- FeNi2Te4 (#12): SevenNet-0 (machine-learned potential) (remark: without LO-TO splitting) top zone-centre optical mode 176 cm⁻¹
- TaMo3CN (Cm): DFT (PBEsol) (remark: without LO-TO splitting) top zone-centre optical mode 695 cm⁻¹
- D022-MgAl3: HSE06 hybrid DFT (remark: without LO-TO splitting) top zone-centre optical mode 305 cm⁻¹
- CoPd5 (#65): DFT (PBEsol) (remark: without LO-TO splitting) top zone-centre optical mode 234 cm⁻¹
- TiPdAg2 (#59): MACE-MPA-0 (machine-learned potential) (remark: without LO-TO splitting) top zone-centre optical mode 196 cm⁻¹
- Ca2Zn3SSe4 (#160): SevenNet-0 (machine-learned potential) (remark: without LO-TO splitting) top zone-centre optical mode 276 cm⁻¹
- Al3As2Bi (#44): r2SCAN meta-GGA (remark: without LO-TO splitting) top zone-centre optical mode 353 cm⁻¹
- ordered In0.5Ga0.5Br3 (#5): r²SCAN+D3(BJ) (remark: without LO-TO splitting) top zone-centre optical mode 221 cm⁻¹
- Ga5Al2PAs6 (#160): DFT (PBEsol) (remark: without LO-TO splitting) top zone-centre optical mode 379 cm⁻¹
- CdAg5 (#216): HISS (remark: without LO-TO splitting) top zone-centre optical mode 249 cm⁻¹
- Zr4C2SbP (P-6m2): PET-OMat-S (machine-learned potential) (remark: without LO-TO splitting) top zone-centre optical mode 504 cm⁻¹
- Pb5S4Te (R-3m), -1% biaxial strain in the (11-20) plane: r2SCAN meta-GGA (remark: without LO-TO splitting) top zone-centre optical mode 232 cm⁻¹